[PBE+D3(BJ)] AuI (P42/ncm), isolated sheet, 1-layer slab: computed minimum direct band gap = 1.970 eV